DFT results

## rutile tin(IV) oxide, Gd atom occupying a Sn lattice site
DD-RSH-CAM results
remark: a lower state may be missing; this method missed its lab check on levels
emission width at 300 K (electron capture at charge 0): 0.70 eV

## 4H-carborundum (#186), Sr atom occupying a C lattice site, on the 2a site with 4 Si neighbours at a mean 1.89 Å
DFT-HSE06 results
remark: a lower state may be missing
emission width at 300 K (electron capture at charge +3): 0.34 eV

## c-boron nitride, Ta atom occupying a B lattice site
DFT-HSE06 results
emission width at 300 K (electron capture at charge +2): 0.60 eV

## In3AlAs4 (P-43m), B on As's site, an ordered alloy
DFT-HSE06 results
emission width at 300 K (electron capture at charge -1): 0.27 eV